HISS gives the C_{Si}–Hᵢ pair in diamond cubic Si (overall spin moment 0 μB when the defect charge is +1, 1 μB when it is 0) (remark: such values missed their lab check) a relaxation energy (charge +1, from the geometry of charge 0) of 0.12 eV, a Huang Rhys factor (charge +1, from the geometry of charge 0) of 4.0, an effective phonon energy (charge +1, along the +1/0 configuration coordinate) of 32 meV, a relaxation energy (charge 0, from the geometry of charge +1) of 0.10 eV, a Huang Rhys factor (charge 0, from the geometry of charge +1) of 3.4 and an effective phonon energy (charge 0, along the +1/0 configuration coordinate) of 28 meV.
HISS predicts that the Zn_{Si} defect in low quartz (SiO₂) (overall spin moment 1 μB when the defect charge is -1, 0 μB when it is -2) (remark: such values missed their lab check) has a relaxation energy (charge -1, from the geometry of charge -2) of 1.17 eV, a Huang Rhys factor (charge -1, from the geometry of charge -2) of 32, an effective phonon energy (charge -1, along the -1/-2 configuration coordinate) of 28 meV, a relaxation energy (charge -2, from the geometry of charge -1) of 1.73 eV, a Huang Rhys factor (charge -2, from the geometry of charge -1) of 41 and an effective phonon energy (charge -2, along the -1/-2 configuration coordinate) of 37 meV.
HSE06 predicts that Rh on Hf's site in monoclinic HfO2 in P21/c (net spin 0 μB at charge -1 and 1 μB at charge -2) (remark: such values missed their lab check) has a relaxation energy (charge -1, from the geometry of charge -2) of 1.45 eV, a Huang Rhys factor (charge -1, from the geometry of charge -2) of 33, an effective phonon energy (charge -1, along the -1/-2 configuration coordinate) of 39 meV, a relaxation energy (charge -2, from the geometry of charge -1) of 1.29 eV, a Huang Rhys factor (charge -2, from the geometry of charge -1) of 35 and an effective phonon energy (charge -2, along the -1/-2 configuration coordinate) of 32 meV.
HISS predicts that vanadium (V, which isn't a vacancy) on Si's site in β-Si3N4 in P63/m (net spin 2 μB at charge -1 and 3 μB at charge -2) (remark: such values missed their lab check) has a relaxation energy (charge -1, from the geometry of charge -2) of 0.84 eV, a Huang Rhys factor (charge -1, from the geometry of charge -2) of 11, an effective phonon energy (charge -1, along the -1/-2 configuration coordinate) of 67 meV, a relaxation energy (charge -2, from the geometry of charge -1) of 0.79 eV, a Huang Rhys factor (charge -2, from the geometry of charge -1) of 11 and an effective phonon energy (charge -2, along the -1/-2 configuration coordinate) of 61 meV.
HSE06 predicts that the P_{C}–V_{Si} pair in 4H-SiC in P6₃mc, #186 (on a hexagonal Si lattice site and a quasi-cubic C lattice site, total spin moment 1 μB in the 0 charge state and 0 μB in the -1 charge state) (remark: the same atoms are lower as another defect; the spin is unsure; it has rearranged away from the named sites; one charge would lose its carrier to a band; such values missed their lab check) has a relaxation energy (charge 0, from the geometry of charge -1) of 1.97 eV.
DD-r²SCAN predicts that the P_{O} defect in alpha-Al₂O₃ in R3̄c, #167 (net magnetization 0 μB (q = +3), 1 μB (q = +2), metastable geometry for q = +3) (remark: it has rearranged away from the named sites; one charge is never the lowest (negative U); such values missed their lab check) has a relaxation energy (charge +3, from the geometry of charge +2) of 2.72 eV, a Huang Rhys factor (charge +3, from the geometry of charge +2) of 41, an effective phonon energy (charge +3, along the +3/+2 configuration coordinate) of 62 meV, a relaxation energy (charge +2, from the geometry of charge +3) of 2.76 eV, a Huang Rhys factor (charge +2, from the geometry of charge +3) of 62 and an effective phonon energy (charge +2, along the +3/+2 configuration coordinate) of 40 meV.
DD-r²SCAN gives the Sb_{Ga} defect in wurtzite GaN (overall spin moment 0 μB when the defect charge is +2, 1 μB when it is +1) (remark: from an extrapolated curve; such values missed their lab check) a relaxation energy (charge +1, from the geometry of charge +2) of 0.66 eV and a Huang Rhys factor (charge +1, from the geometry of charge +2) of 15.
HSE06 predicts that the V_{N} defect in wurtzite AlN (overall spin moment 0 μB when the defect charge is +1, 1 μB when it is 0) (remark: such values missed their lab check) has a relaxation energy (charge +1, from the geometry of charge 0) of 0.96 eV, a Huang Rhys factor (charge +1, from the geometry of charge 0) of 19, an effective phonon energy (charge +1, along the +1/0 configuration coordinate) of 45 meV, a relaxation energy (charge 0, from the geometry of charge +1) of 0.91 eV, a Huang Rhys factor (charge 0, from the geometry of charge +1) of 17 and an effective phonon energy (charge 0, along the +1/0 configuration coordinate) of 46 meV.
HISS gives the V_{Ge}–Fᵢ pair in alpha-Ge (overall spin moment 1 μB when the defect charge is 0, 2 μB when it is -1) (remark: the spin is unsure; such values missed their lab check) a relaxation energy (charge 0, from the geometry of charge -1) of 0.12 eV, a Huang Rhys factor (charge 0, from the geometry of charge -1) of 13, an effective phonon energy (charge 0, along the 0/-1 configuration coordinate) of 10 meV, a relaxation energy (charge -1, from the geometry of charge 0) of 0.14 eV, a Huang Rhys factor (charge -1, from the geometry of charge 0) of 14 and an effective phonon energy (charge -1, along the 0/-1 configuration coordinate) of 10 meV.
HSE06 predicts that the N_{O} defect in monoclinic Ga₂O₃ (3-fold Ga-coordinated O site, mean distance 1.87 Å, total magnetic moment 0 μB for q = +1 and 1 μB for q = 0) (remark: a lower electronic state was found; from an extrapolated curve; such values missed their lab check) has a relaxation energy (charge 0, from the geometry of charge +1) of 4.07 eV and a Huang Rhys factor (charge 0, from the geometry of charge +1) of 120.